Simulation summary

When Mn4FeRu3Ni4Sn4 (P-43m, No. 215) is calculated with r²SCAN, the density is 9.367 g/cm³, the mean distance to the nearest neighbour is 2.624 Å, the lattice constant a is 6.113 Å and the mean distance from the Sn site to its 14 nearest neighbours is 2.823 Å.